Ag2TiO3 in P-1 / Slack's formula on r²SCAN+U's elastic constants / lattice thermal conductivity at 300 K by Slack's formula: 0.2 W/(m K)
K5CuO2(O2) in Cc / Slack's formula on r²SCAN+U's elastic constants / lattice thermal conductivity at 300 K by Slack's formula: 0.4 W/(m K)
LiGaGe2Si5As2 in P31m / Slack's formula on r²SCAN+rVV10's elastic constants / lattice thermal conductivity at 300 K by Slack's formula: 1.7 W/(m K)
HgBe5I12 in C2 / Slack's formula on r²SCAN's elastic constants / lattice thermal conductivity at 300 K by Slack's formula: 0.3 W/(m K)
zircon (ZrSiO4) / Slack's formula on r²SCAN's elastic constants / lattice thermal conductivity at 300 K by Slack's formula: 15.5 W/(m K); vs experiment: thermal conductivity 5.02 W/(m K) (zircon, ceramic, 298 K)
PtSiS in P213 / Slack's formula on r²SCAN's elastic constants / lattice thermal conductivity at 300 K by Slack's formula: 14.1 W/(m K)
Y2W3O12 in P-1 / Slack's formula on r²SCAN's elastic constants / lattice thermal conductivity at 300 K by Slack's formula: 1.3 W/(m K)
Cs3SrSiS4I in P21/c / Slack's formula on r²SCAN's elastic constants / lattice thermal conductivity at 300 K by Slack's formula: 0.2 W/(m K)
TlLa2VMo2O12 in C2/c / Slack's formula on r²SCAN's elastic constants / lattice thermal conductivity at 300 K by Slack's formula: 0.8 W/(m K)
NiPd4O5 in P42/m / Slack's formula on r²SCAN+U's elastic constants / lattice thermal conductivity at 300 K by Slack's formula: 1.0 W/(m K)
RaNiO3 in P63/mmc / Slack's formula on r²SCAN's elastic constants / lattice thermal conductivity at 300 K by Slack's formula: 1.6 W/(m K)
Be2VBO6 in C2 / Slack's formula on r²SCAN's elastic constants / lattice thermal conductivity at 300 K by Slack's formula: 19.0 W/(m K)
MgGeN2 in I-42d / Slack's formula on r²SCAN's elastic constants / lattice thermal conductivity at 300 K by Slack's formula: 18.4 W/(m K)
Tm2CdO2Cl4 in P-3m1 / Slack's formula on r²SCAN+D4's elastic constants / lattice thermal conductivity at 300 K by Slack's formula: 1.1 W/(m K)
CuBe2CoO4 in R-3m / Slack's formula on r²SCAN+U's elastic constants / lattice thermal conductivity at 300 K by Slack's formula: 18.8 W/(m K)
GaGeP in P3m1 / Slack's formula on r²SCAN's elastic constants / lattice thermal conductivity at 300 K by Slack's formula: 21.3 W/(m K)